Calculated properties

r2SCAN ΔSCF on r2SCAN+rVV10 geometries run on (111) face of silicon whose topmost atoms each carry a single chlorine atom, Ru atom (in O2Ru; bonded to 2 O, and to Cl of the surface) of reacted RuO4 (split into ClO2Ru (with Cl from the slab, on Si) and 2 × O (on Si)), coverage 0.87 per nm² (remark: not checked against measurements; other products may be lower; less sure for a transition metal in a compound) finished: Ru 3d5/2 initial-state shift vs. Ru bound to 4 O in RuO₄(g) = -4.49 eV